With transition-state theory on PBEsol with r2SCAN+rVV10's prefactor, we obtain for a single W adatom on Cu(111) with 0.25 ML Si substituted into the top layer (remark: not checked against measurements; functionals disagree on its spin; the added element's arrangement is assumed; the prefactor is assumed, and may be tenfold off) a surface exchange rate per path for the adatom at 25 °C of 8.2 s⁻¹, a surface exchange rate per path for the adatom at 100 °C of 2000 s⁻¹, a surface exchange rate per path for the adatom at 250 °C of 1e+06 s⁻¹ and a surface exchange rate per path for the adatom at 400 °C of 3.4e+07 s⁻¹.

With transition-state theory on r2SCAN+rVV10, we obtain for a single Co adatom on Mo(110) with Pd in a quarter of its top layer (remark: not checked against measurements; functionals disagree on its spin; the added element's arrangement is assumed; the prefactor is assumed, and may be tenfold off) a surface exchange rate per path for the adatom at 25 °C of 1.3 s⁻¹, a surface exchange rate per path for the adatom at 100 °C of 390 s⁻¹, a surface exchange rate per path for the adatom at 250 °C of 260000 s⁻¹ and a surface exchange rate per path for the adatom at 400 °C of 9.9e+06 s⁻¹.

With transition-state theory on r2SCAN+rVV10, we obtain for an adsorbed Ni monomer on Au(111) stretched biaxially by 1.5% (remark: not checked against measurements; the prefactor is assumed, and may be tenfold off) a surface exchange rate per path for the adatom at 25 °C of 1000 s⁻¹, a surface exchange rate per path for the adatom at 100 °C of 87000 s⁻¹, a surface exchange rate per path for the adatom at 250 °C of 1.3e+07 s⁻¹ and a surface exchange rate per path for the adatom at 400 °C of 2.2e+08 s⁻¹.

Calculations on a single Mn adatom on Pd(100) with transition-state theory on RPBE with PBEsol's prefactor (remark: the same calculation in r2SCAN+rVV10 missed its lab check on barriers; the slab's magnetism may be an artefact; the prefactor is assumed, and may be tenfold off) yield a surface exchange rate per path for the adatom at 25 °C of 83 s⁻¹, a surface exchange rate per path for the adatom at 100 °C of 11000 s⁻¹, a surface exchange rate per path for the adatom at 250 °C of 3.2e+06 s⁻¹ and a surface exchange rate per path for the adatom at 400 °C of 7.2e+07 s⁻¹.

With transition-state theory on RPBE with r2SCAN+rVV10's prefactor, we obtain for a lone Ti ad-atom on Al(110) (remark: the same calculation in r2SCAN+rVV10 missed its lab check on barriers; the adatom is metastable, as it's lower once it enters or rearranges the surface; the prefactor is assumed, and may be tenfold off; only a scale, as the barrier is under 3 kT) a surface exchange rate per path for the adatom at 250 °C of 4.3e+11 s⁻¹ and a surface exchange rate per path for the adatom at 400 °C of 8e+11 s⁻¹.

With transition-state theory on PBEsol with r2SCAN+rVV10's prefactor, we obtain for a lone Ni ad-atom on Nb(100) (remark: the same calculation in r2SCAN+rVV10 missed its lab check on barriers; the prefactor is assumed, and may be tenfold off) a surface exchange rate per path for the adatom at 25 °C of 1.5e-07 s⁻¹, a surface exchange rate per path for the adatom at 100 °C of 0.0011 s⁻¹, a surface exchange rate per path for the adatom at 250 °C of 26 s⁻¹ and a surface exchange rate per path for the adatom at 400 °C of 7200 s⁻¹.

Calculations on a single Ni adatom on Rh(100) with transition-state theory on r2SCAN+rVV10 (remark: this method missed its lab check on barriers; the program warned about an electronic state; the prefactor is assumed, and may be tenfold off) yield a surface exchange rate per path for the adatom at 25 °C of 3.5e-10 s⁻¹, a surface exchange rate per path for the adatom at 100 °C of 9.4e-06 s⁻¹, a surface exchange rate per path for the adatom at 250 °C of 1.1 s⁻¹ and a surface exchange rate per path for the adatom at 400 °C of 670 s⁻¹.

Calculations on a single Cu adatom on Ta(110) with 0.25 ML Mn substituted into the top layer with transition-state theory on PBEsol (remark: not checked against measurements; the clean slab's structure differs between functionals; the added element's arrangement is assumed; the prefactor is assumed, and may be tenfold off) yield a surface exchange rate per path for the adatom at 25 °C of 0.00050 s⁻¹, a surface exchange rate per path for the adatom at 100 °C of 0.70 s⁻¹, a surface exchange rate per path for the adatom at 250 °C of 2700 s⁻¹ and a surface exchange rate per path for the adatom at 400 °C of 260000 s⁻¹.